transition-state theory on optB88-vdW//r2SCAN+rVV10 (no better than guessing on published processes) gives the initial uptake of (1-ethyl-1,4-cyclohexadiene)(ethylbenzene)ruthenium after the inhibitor 3-hexyne (100 Pa; a full layer wherever it stays) on pristine Ru(0001) compared to a-SiO$_2$ with a surface OH density of 4.1 per nm² (precursor partial pressure 10 Pa) (remark: r2SCAN+rVV10 missed its lab check on sticking probabilities; first steps on ideal surfaces, not a film's selectivity; one patch of a glass that a learned potential made; the limits are for a further step that takes 1 s or no time; the reference surface relaxed to a lower form; the slab has a lower form; this approach missed its lab check on selectivity; uptake on Ru(0001) is rough; uptake on SiO2 is rough) a lower bound on log10 of the ratio of uptake rates, Ru(0001) to SiO$_2$, at 250 °C of -72.6, a lower bound on log10 of the ratio of uptake rates, Ru(0001) to SiO$_2$, at 350 °C of -61.5, a log10(uptake rate on Ru(0001) / uptake rate on SiO$_2$) at 250 °C, upper limit of -68.0 and a log10(uptake rate on Ru(0001) / uptake rate on SiO$_2$) at 350 °C, upper limit of -55.7.